{"formula": "tetragonal MnCoPd₂Fe₈", "sg": "I4mm", "xc": "MACE-MPA-0 (machine-learned potential)", "elastic stiffness constant C44 [GPa]": 106.0, "polycrystalline Poisson's ratio ν (Hill average)": 0.309, "longitudinal acoustic velocity (polycrystalline average) [km/s]": 5.265, "shear sound speed (polycrystalline) [km/s]": 2.766, "Debye temperature (elastic) [K]": 395.3}
{"formula": "trigonal Nb₁₀Sn₇", "sg": "P-31m", "case": "with the lattice vectors of Nb₁₀Pb₇", "xc": "PET-OMat-S (machine-learned potential)", "elastic stiffness constant C44 [GPa]": 43.87, "polycrystalline Poisson's ratio ν (Hill average)": 0.294, "longitudinal acoustic velocity (polycrystalline average) [km/s]": 3.979, "shear sound speed (polycrystalline) [km/s]": 2.151, "Debye temperature (elastic) [K]": 256.1}
{"formula": "hexagonal HfNi₇", "sg": "P-6m2", "xc": "PET-OMat-S (machine-learned potential)", "elastic stiffness constant C44 [GPa]": 57.66, "polycrystalline Poisson's ratio ν (Hill average)": 0.341, "longitudinal acoustic velocity (polycrystalline average) [km/s]": 5.157, "shear sound speed (polycrystalline) [km/s]": 2.536, "Debye temperature (elastic) [K]": 372.3}
{"formula": "wurtzite HgTe", "experiment": "HgTe (F-43m): Poisson's ratio 0.35 (290 K, Hill average from single-crystal stiffnesses), longitudinal speed of sound 2.76 km/s (298 K), Debye temperature 147 K", "xc": "PBEsol", "elastic stiffness constant C44 [GPa]": 11.33, "polycrystalline Poisson's ratio ν (Hill average)": 0.354, "longitudinal acoustic velocity (polycrystalline average) [km/s]": 2.774, "shear sound speed (polycrystalline) [km/s]": 1.320, "Debye temperature (elastic) [K]": 135.5}